| Crystal | Symmetry | System | Theory | Remark | Result |
|---|---|---|---|---|---|
| gaseous HfMeF | - | name: fluoro(methyl)hafnium | binary-encounter-Bethe (BEB) theory on G0W0 levels//ωB97X-D3(BJ) | not checked against measurements; the spin-orbit correction may lower a closed shell slightly too much | electron collisional ionisation rate coefficient in a Maxwellian plasma with kT_e = 2 eV 1.3e-15 m³/s; electron collisional ionisation rate coefficient in a Maxwellian plasma with kT_e = 3 eV 6.1e-15 m³/s; electron collisional ionisation rate coefficient in a Maxwellian plasma with kT_e = 5 eV 2.5e-14 m³/s; electron collisional ionisation rate coefficient in a Maxwellian plasma with kT_e = 10 eV 9.2e-14 m³/s |
| Si on C's site near the interface of nitrided SiO2 on the polar faces of 4H-SiC | - | 3.1 Å into the 4H-SiC from interface 2, the C face, (000-1), of 4H-SiC against nitrided SiO2, at a site bonded to 4 Si | HSE06 | one site in one model; includes a wider rearrangement of the stack; not converged with the cell's size; this method missed its lab check; includes rebonding | ΔQ (+4/+1) 8.9 amu^½ Å |
| m-hafnia | - | defect pair of sulfur at the oxygen position and hydrogen in an interstitial position (S_{O}–H_{i}), charge 0, spin 1/2, on the O site with 3 Hf at a mean 2.08 Å, about C1 symmetry, nucleus: O with 3 Hf at 2.05 to 2.13 Å and 1 H at 2.20 Å, 2.2 Å from the atom with the most spin | HSE06 | this charge is never the stable one | a_iso(¹⁷O) -23.2 MHz; anisotropic ¹⁷O hyperfine coupling constant b (A∥ = a + 2b) -6.85 MHz; ¹⁷O quadrupolar coupling constant CQ 1.13 MHz; asymmetry parameter η 0.54; net spin within the atom's Voronoi cell 0.039 electrons; s-orbital spin population in the atom's PAW sphere 0.003 electrons |
| Tm-doped polar orthorhombic Hf0.5Zr0.5O2 (Pca2₁) with Tm on 6.25% of cation sites and charge-compensating vacancies on 1.56% of O sites | - | zero stress, single Hf15Zr15Tm2O63 SQS cell, homogeneous polarization switching with polar and spacer layers interchanged | LDA | not checked against measurements | ferroelectric switching barrier 43.5 meV per formula unit; energy of the polarization-reversed state with respect to the starting state, for a fixed dopant arrangement 16.7 meV per formula unit; Psp (half the switching charge along c) 51.5 μC/cm² |
| a-InGaZnO (In:Ga:Zn = 3:2:1) | - | In atom (neighbours O at 2.05, 2.10, 2.15, 2.17, 2.18 and 2.47 Å; nearest metal Ga at 3.20 Å; 3.32 Å from the defect) at interstitial H (charge +1; as a hydroxyl; nearest metals Ga at 2.4 Å, In at 2.6 Å, Ga at 2.7 Å, Ga at 2.7 Å and In at 3.2 Å) | r2SCAN | such values missed their lab check, which had only other elements; a learned potential made the glass | ¹¹⁵In NQCC (C_Q) 237 MHz; electric field gradient asymmetry parameter 0.19 |
| isolated slab with 8 metal-atom layers built from bulk P21/c Hf0.5Zr0.5O2 in the (011) orientation | - | alternating Hf/Zr planes, 3 extra O in peroxide form per face per 38 Å² cell | one-shot HSE06 on r2SCAN+rVV10 orbitals and geometries | not checked against measurements; the k-mesh can miss a band edge | ionization energy (IE) on the side with the higher vacuum energy 8.43 eV; ionization energy (IE) on the side with the lower vacuum energy 7.64 eV; electron affinity (E_vac − EC), higher-E_vac face 3.65 eV; electron affinity Eea of the termination with the lower vacuum energy 2.86 eV; calculated band gap Eg (counting any surface states) 4.8 eV |
| beta-gallium(III) oxide | - | defect pair of zinc at the gallium position and lithium in an interstitial position (Zn_{Ga}–Li_{i}), charge +1, spin 1/2, on the Ga site with 4 O at a mean 1.84 Å, about C1 symmetry, nucleus: Ga with 4 O at 1.82 to 1.88 Å, 3.12 Å from the atom with the most spin | DD-PBE0 on HSE06 geometries | - | ⁶⁹Ga quadrupolar coupling constant CQ 22.6 MHz; net spin within the atom's Voronoi cell -0.004 electrons |
| a-InZnO (In:Zn = 1:2) | - | O atom (of a hydroxyl; neighbours Zn at 2.05 Å (which has 4 O), Zn at 2.23 Å (4 O), In at 2.29 Å (6 O), Zn at 2.44 Å (5 O); H at 0.972 Å; 0.97 Å from the defect) at interstitial H (charge +1; as a hydroxyl; nearest metals Zn at 2.4 Å, Zn at 2.6 Å, Zn at 2.6 Å, In at 2.7 Å and Zn at 2.8 Å), broadening of 1 eV, energy axis shifted so the ZnO peak matches experiment | r2SCAN with half a core hole | such values missed their lab check; a learned potential made the glass | O K-edge absorption threshold (taken at a cross-section of 0.25 Mb) 533.71 eV; E_centroid (O K-edge XAS, 528–548 eV) 539.81 eV; energy of the absorption maximum in the single-peaked O K-edge spectrum 538.7 eV |
| reaction of InCl3 with CH3SH to form In(CH3S)Cl2 and HCl in the gas phase | - | - | PBE0-D3(BJ)//ωB97X-D3(BJ) | - | ΔH of reaction at 298 K 14.8 kJ/mol |
| indium gallium zinc oxide | #160 | oxygen vacancies, ordered approximation, O position with 1 Ga + 3 In in the first coordination shell, net defect charge +2 | HSE06 (partly with r2SCAN force constants) + T-matrix | not checked against measurements; the defect's scattering is probably a little low; a charged defect's resonance can depend on the cell's size; the real, disordered material conducts heat much less well; a lower structure may have been missed; this charge state may not be the stable one | lowest phonon resonance frequency (sharp or broad resonance) in the scattering phase shifts 2.5 THz |
| a-InGaZnO (In:Ga:Zn = 2:1:3) | - | Zn atom (bonded to 4 O; to 5 O without the defect; 2.53 Å from the defect) at interstitial H (charge -1; as H on metal; nearest metals Zn at 1.7 Å, Zn at 1.7 Å, Zn at 2.5 Å, Zn at 2.7 Å and In at 3.0 Å) | HSE06 on r2SCAN geometries | such values missed their lab check; a learned potential made the glass; usually not the lowest form at this charge; includes a lasting rearrangement of the glass | ⁶⁷Zn NMR quadrupolar coupling parameter C_Q 30.5 MHz |
| reaction AlH(Cp)* → Al(Cp)* + H* on Al-terminated D023-ZrAl3(110) | - | - | harmonic transition-state theory on optB88-vdW//rev-vdW-DF2 | the same calculation in rev-vdW-DF2 missed its lab check on barriers | log10 of the rate constant of the forward reaction in s⁻¹ at 200 °C 11.0; log10 of the rate constant of the forward reaction in s⁻¹ at 300 °C 11.4; log10 of the rate constant of the forward reaction in s⁻¹ at 400 °C 11.7; log10 of the reverse rate constant in s⁻¹ at 300 °C, per site at unit coverages 12.1 |
| interstitial H in amorphous In-Al-Zn oxide (In:Al:Zn = 3:1:2) | - | Fermi level at the conduction band minimum, against ½H2 | HSE06 | a learned potential made the glass; not checked against measurements | standard deviation of the defect formation energy across sites (q = +1) 0.26 eV; standard deviation of E_form across sites for q = -1 (only the hydride included at q = -1) 0.25 eV |
| an O vacancy with Mg in place of Hf beside it near the interface of amorphous HfO2 on amorphous In2O3 | - | 0.6 Å into the amorphous In2O3 from interface 1 | HSE06 | one site in one model; one charge is only metastable; the glass itself may hold the carrier; a nearby site is lower; a lower state of another sort isn't counted; this method missed its lab check | Fermi level above the amorphous In2O3 VBM at which charge states 0 and -2 have equal formation energy 2.76 eV |
| aqueous reaction Br2 + Si2H6 → SiH3Br + SiH3Br | - | non-ionized species at 1 mol·L⁻¹ in pure water, solvent not modeled explicitly | PBE0-D3(BJ)/SMD//B3LYP-D4 | checked against only a few measurements | ΔrG(25 °C) -262.4 kJ/mol |
| gas-phase dissociative ionization e⁻ + BPhCl2 → BCl2⁺ + Ph + 2 e⁻ | - | - | B2GP-PLYP-D3(BJ)//ωB97X-D3(BJ) | not checked against measurements | thermodynamic threshold energy at 0 K 12.43 eV |
| sublimation 1/2 Mg2(C8H11N2)2(tBu)2(s) → MgC12H20N2(g) (C8H11N2 has SMILES CC(C)N=Cc1ccc[n-]1) | - | P-1 molecular crystal with 1 formula unit in the primitive unit cell | rev-vdW-DF2 | this method missed its lab check on differences between like compounds; probably too high, as the crystal has no thermal expansion or disorder | sublimation entropy ΔS_sub at 298 K and 1 bar 251 J/(mol K) |
| chlorine-terminated silicon (100) in the 2×1 reconstruction (one Cl at each end of every dimer) | - | one impact of a neutral 75 eV Ar atom, normal-incidence trajectory aimed 0.1 Å off the highest atom (Cl), 0.10 Å from Cl at height 1.9 Å above the top and 0.67 Å from top-level Si, slab at 0 K, depths from the highest host atom, positive downward | r2SCAN molecular dynamics | one trajectory, not a mean | nearest-neighbor distance of the projectile at t = 37.2 fs 3.47 Å; nearest-neighbor distance of the projectile at t = 69.6 fs 3.00 Å; nearest-neighbor distance of the projectile at t = 152.2 fs 3.43 Å; nearest-neighbor distance of the projectile at t = 236.2 fs 3.31 Å; nearest-neighbor distance of the projectile at t = 278.2 fs 3.27 Å; nearest-neighbor distance of the projectile at t = 362.2 fs 3.52 Å |
| OH/H-terminated AlN(10-10) (OH on every top Al, H on every top N) with 8.6 HCl nm⁻² adsorbed | - | removal of one surface atom as NH3(g), lateral cell area of 0.93 nm² | RPBE//r2SCAN+rVV10 | not checked against measurements; a rebuilt layer, which a real surface needn't reach; an upper bound; the starting surface has a lower form | removal energy at the easiest site found, with any ligands taken from the surface 1.47 eV |
| atomic H on the Mo/Si-terminated tetragonal MoSi2(110) surface | - | H at 1.9 at./nm², strongest binding site | BEEF-vdW on rescaled rev-vdW-DF2 geometries | the same calculation in rev-vdW-DF2 missed its lab check on pure metals | energy change per hydrogen atom adsorbed from H2 gas (negative if energy is released) -0.12 eV |
| adsorbate-free Cu(111) | - | surface Cu atom (bonded to 9 Cu, and to Zn of the adsorbate; level with the adsorbate-free surface's top heavy atom; one of 3 alike) beside the adsorbed product of the step ZnEt* → Zn* + Et* (earlier: ZnEt2 dissociates at its bond to Et), at a coverage of 1.14/nm² | RPBE ΔSCF on r2SCAN+rVV10 geometries | its lab check passed, but had no case like this; the product may have lower forms | EB(Cu 2p3/2) (EF = 0, calibrated to one experimental line) 932.84 eV; Cu 2p3/2 chemical shift referenced to the substrate's own Cu 2p3/2 line 0.03 eV |
| gas-phase abstraction reaction of Hf(CH3O)4 with OH to give Hf(CH3O)3(HCHO) and H2O | - | - | PW6B95-D3(BJ)//ωB97X-D3(BJ) | the same calculation in ωB97M-V missed its lab check on transition metals' reaction enthalpies | ΔH of reaction at 298 K -98.9 kJ/mol |
| α-AlF3(01-12) with an added AlF3 monomer | - | ligand transfer F* + GeCl4 → Cl* + GeFCl3, which hands Cl to the added Al atom (originally bonded to 5 F), lateral cell area of 1.92 nm² | r2SCAN+rVV10 | the product has a lower form | length of the newly formed Cl-Al bond in the product 2.06 Å |
| substitutional Mo at the Si site 3.3 Å below the Ni/Si-terminated NiSi(010) surface | - | b < a < c setting | rev-vdW-DF2 | - | perpendicular height of molybdenum measured from the outermost atoms of the clean surface -2.96 Å; Mo off-centering distance 0.65 Å; Mo–Si nearest-neighbour distance 2.47 Å; Mo–Ni nearest-neighbour distance 2.48 Å; Bader charge on Mo 0.49 e; maximum displacement of the host atoms 1.01 Å |
| a-InGaZnO (In:Ga:Zn = 2:3:1) | - | O atom (neighbours Ga at 1.87 Å (which has 6 O), In at 2.08 Å (6 O), In at 2.12 Å (5 O); 3.84 Å from the defect) at an O vacancy (charge +2; the missing O was bonded to 2 In and 2 Zn; nearest metals In at 1.8 Å, Zn at 2.0 Å, Zn at 2.3 Å, In at 3.0 Å and Ga at 3.3 Å), broadening of 1 eV, energy axis shifted so the ZnO peak matches experiment | r2SCAN with half a core hole | not checked against measurements; a learned potential made the glass | O K-edge absorption cross section at the 1st of 5 peaks 0.85 Mb; oxygen K-edge photoabsorption cross section at peak 2 of 5 0.77 Mb; photoabsorption cross-section σ at the 3rd of 5 O K-edge peaks 0.73 Mb; O K-edge NEXAFS peak height (absolute cross section, 4th of 5 peaks) 1.06 Mb; O K-edge NEXAFS peak height (absolute cross section, 5th of 5 peaks) 0.44 Mb |
| a-InGaZnO (In:Ga:Zn = 1:3:2) | - | Ga atom (bonded to 5 O; to 4 O without the defect; 3.24 Å from the defect) at an O vacancy (charge 0; the missing O was bonded to 2 In, 1 Ga and 1 Zn; nearest metals In at 1.8 Å, Zn at 1.9 Å, In at 2.3 Å, Zn at 3.2 Å and Ga at 3.2 Å) | r2SCAN | not checked against measurements; a learned potential made the glass; includes a lasting rearrangement of the glass; with the core hole its sign may differ | initial-state chemical shift of the Ga 1s binding energy from its mean in the defect-free film 0.62 eV; initial-state gallium 1s core-electron binding energy minus that of the same atom without the defect 0.43 eV |
| copper dialuminide | #140 | randomly distributed substitutional In on Al sites, 9% of Al sites, equivalent to 6.2 per 100 total lattice sites | PBEsol | - | crystal density 4.95 g/cm^3; volume change relative to the perfect crystal with the same number of lattice sites (uncertainty at least 0.5 percentage points) 3.4 % |
| α-quartz silica | #154 | defect pair of carbon at the oxygen position and sulfur at the oxygen position (C_{O}–S_{O}), charge +1, spin 1/2, about C1 symmetry, nucleus: S with 1 C at 1.76 Å and 2 Si at 2.18 to 2.27 Å, part of the defect, 1.76 Å from the atom with the most spin | HSE06 | the isotropic part lacks core polarization | smallest-magnitude principal component of A(³³S) 17.5 MHz; intermediate-magnitude principal value of the ³³S hyperfine tensor 22.2 MHz; largest-magnitude principal component of A(³³S) 47.4 MHz |
| gaseous WHF2 | - | name: difluorohydridotungsten | binary-encounter-Bethe (BEB) theory on G0W0 levels//ωB97X-D3(BJ) | not checked against measurements; a ground state's spin is unsure | total ionisation cross section σ_ion for 10 eV electrons 0.148 Å²; total ionisation cross section σ_ion for 12 eV electrons 0.533 Å²; total ionisation cross section σ_ion for 15 eV electrons 1.26 Å²; total ionisation cross section σ_ion for 20 eV electrons 2.92 Å²; total ionisation cross section σ_ion for 30 eV electrons 5.30 Å²; total ionisation cross section σ_ion for 50 eV electrons 7.29 Å² |
| zirconium dioxide | #14 | baddeleyite form, lattice parameters a < b < c, monoclinic angle β = 99°, under (110)[001] shear stress only | RPBE | not checked against measurements | engineering shear strain at peak shear stress 11 % |
| cadmium telluride | #216 | pure shear stress on the (111) plane in the [-1-12] direction | r2SCAN | past the first instability in r2SCAN | length of the most stretched Cd–Te bond at 28% shear strain 2.935 Å; length of the most stretched Cd–Te bond at 31.5% shear strain 2.971 Å; length of the most stretched Cd–Te bond at 35% shear strain 3.020 Å; length of the most stretched Cd–Te bond at 38.5% shear strain 3.084 Å; length of the most stretched Cd–Te bond at 40.2% shear strain 3.123 Å; length of the most stretched Cd–Te bond at 42% shear strain 3.186 Å |
| B-niobium(V) oxide | #15 | aluminum at the niobium position (Al_{Nb}) | HSE06 | - | Al dopant offset from the lattice site at q = 0 0.23 Å |